First-principles data

When orthorhombic In2 Sc5 Si2 (Cmce, #64) is calculated with r²SCAN, the bare plasma frequency ω_pl is 2.37 eV, the root-mean-square Fermi velocity is 2.28 ×10⁵ m/s, the λ × ρ_0 is 22.9 ×10⁻¹⁶ Ω m², the lowest free-carrier plasma energy is 1.47 eV, the largest principal plasma frequency is 2.83 eV and the electrical resistivity times electron mean free path (ρ·λ) for transport along the best axis is 18.5 ×10⁻¹⁶ Ω m².
We ran r²SCAN on BaNiSi3 (I4mm) and found that its absorptive part ε_2 of the interband dielectric function averaged from 800 to 2500 nm is 30.
We ran r²SCAN+U on orthorhombic Cu2 Ni1 O6 Te1 (I212121, #24) and found that its principal component of the electric field gradient at the tellurium site is -3.14 ×10²¹ V/m² and its electric field gradient asymmetry η at the tellurium nucleus is 0.38.
We ran r²SCAN on Mg2Ag3Zn (Cmmm) and found that its electron occupation of the 4d subshell per silver atom is 9.9, its mean energy of the filled silver 4d states measured from the Fermi level is -5.40 eV, its electron occupation of the 3d subshell per zinc atom is 10 and its mean energy of the filled zinc 3d states measured from the Fermi level is -7.71 eV.
When monoclinic Bi1 In7 Sn5 (Cm, #8) is calculated with r²SCAN, the principal component of the electric field gradient at the bismuth site is 12.2 ×10²¹ V/m², the electric field gradient asymmetry η at the bismuth nucleus is 0.24, the absolute value of eQV_zz/h at the bismuth nucleus is 124 MHz and the highest nuclear quadrupole resonance frequency of bismuth is 20.6 MHz.
We ran r²SCAN on monoclinic Al1 Bi1 Ca2 O6 (P21/c, #14) and found that its electron occupation of the 2p subshell per oxygen atom is 5.2 and its centre of gravity of the occupied O 2p states with respect to the top of the valence band is -1.62 eV.
When monoclinic Li1 Na3 S6 Th2 (C2/m, #12) is calculated with r²SCAN, the principal component of the electric field gradient at the lithium site is 0.021 ×10²¹ V/m², the electric field gradient asymmetry η at the lithium nucleus is 0.13, the absolute value of eQV_zz/h at the lithium nucleus is 0.021 MHz, the highest nuclear quadrupole resonance frequency of lithium is 0.010 MHz, the principal component of the electric field gradient at the thorium site is 10.3 ×10²¹ V/m² and the electric field gradient asymmetry η at the thorium nucleus is 0.10.
When trigonal Fe1 Mo1 O6 Pa1 (P-31c, #163) is calculated with r²SCAN+U, the size of the spin moment per iron atom with spin-orbit interaction included is 4.01 μ_B, the size of the spin moment per molybdenum atom with spin-orbit interaction included is 1.00 μ_B and the net spin moment with SOC is 3.00 μB per formula unit.